First-principles data

| formula | symmetry | system | experiment | method | remark | result |
|---|---|---|---|---|---|---|
| monoclinic InAg$_{2}$Ti | P2/m | on the lattice of ZrAg2In | - | r2SCAN | doubtful | density of states within about 0.2 eV of the Fermi energy 0.652 states/eV per atom; ⟨v$_{F}$⟩ 3.693 10⁵ m/s; free-carrier plasma energy averaged over all directions 3.866 eV; directionally averaged resistivity–mean free path product 15.78 10⁻¹⁶ Ω m² |
| Ti5Pd | Cmmm | - | - | MS-PBEl | - | density of states within about 0.2 eV of the Fermi energy 1.251 states/eV per atom |
| tetragonal InZn$_{3}$Ba | I4mm | - | - | PBEsol+SOC | - | density of states within about 0.2 eV of the Fermi energy 0.616 states/eV per atom |
| rock-salt HfC | Fm$\bar{3}$m | +0.5% uniaxial strain along [110] | - | PBEsol | - | density of states within about 0.2 eV of the Fermi energy 0.144 states/eV per atom; free-carrier plasma energy averaged over all directions 3.541 eV; directionally averaged resistivity–mean free path product 26.88 10⁻¹⁶ Ω m²; energy relative to the unstrained structure 0.409 meV atom⁻¹; tension-positive uniaxial stress 2.182 GPa |
| tetragonal ZnMgAu$_{2}$ | P4/mmm | on the lattice of Au2AgZn | - | r2SCAN | - | density of states within about 0.2 eV of the Fermi energy 0.242 states/eV per atom |
| L12 GaFe$_{3}$ | Pm$\bar{3}$m | - | GaFe3 (Fm-3m): ordered moment = 1.5 μB (for Fe, 298 K, site A) | r2SCAN+SOC | - | density of states within about 0.2 eV of the Fermi energy 0.402 states/eV per atom; maximum atom-resolved spin moment 2.552 Bohr magnetons; magnitude of the largest atomic orbital magnetic moment 0.048 Bohr magnetons |
| cubic Zn$_{2}$AuTi | F$\bar{4}$3m | on the lattice of TiPdZn2 | - | PBEsol | - | density of states within about 0.2 eV of the Fermi energy 0.470 states/eV per atom; ⟨v$_{F}$⟩ 4.172 10⁵ m/s; free-carrier plasma energy averaged over all directions 4.439 eV; directionally averaged resistivity–mean free path product 12.44 10⁻¹⁶ Ω m² |
| orthorhombic GaCu$_{4}$La | Cmmm | - | - | vdW-DF2 | - | density of states within about 0.2 eV of the Fermi energy 0.469 states/eV per atom |
| HfZrZnIn | I4/mmm | at 5 GPa | - | rMS-RPBEl | - | density of states within about 0.2 eV of the Fermi energy 0.795 states/eV per atom |
| tetragonal Rh$_{3}$Cu | P4/mmm | on the lattice of IrRh3 | - | MS2 | - | density of states within about 0.2 eV of the Fermi energy 1.027 states/eV per atom; ⟨v$_{F}$⟩ 3.816 10⁵ m/s |
| TiV2Mo | Fm-3m | - | - | optB88-vdW | - | density of states within about 0.2 eV of the Fermi energy 1.800 states/eV per atom; ⟨v$_{F}$⟩ 3.543 10⁵ m/s |
| tetragonal GaCo$_{2}$Y$_{3}$ | P4/mmm | -1.5% biaxial strain in the (001) plane | - | LDA | - | density of states within about 0.2 eV of the Fermi energy 0.657 states/eV per atom; spin polarization near E$_{F}$ 5.98 %; maximum atom-resolved spin moment 0.557 Bohr magnetons |